DFT results

According to r²SCAN, a Ga atom (with a share of the trapped electrons; neighbours O at 1.89, 1.91 and 2.00 Å; nearest metal In at 2.76 Å; 1.65 Å from the defect) at an O vacancy (charge 0; the missing O was bonded to 1 In, 2 Ga and 1 Zn; nearest metals Ga at 1.6 Å, In at 1.7 Å, Ga at 2.5 Å, Zn at 2.6 Å and In at 3.8 Å) in amorphous InGaZnO_x (In/Ga/Zn molar ratio 1/2/1) (remark: not checked against measurements; a learned potential made the glass; with the core hole its sign may differ) has an initial-state Ga 1s binding energy relative to the average for gallium in the defect-free film of -0.20 eV and a change in the atom's initial-state Ga 1s binding energy on introducing the defect of 0.07 eV.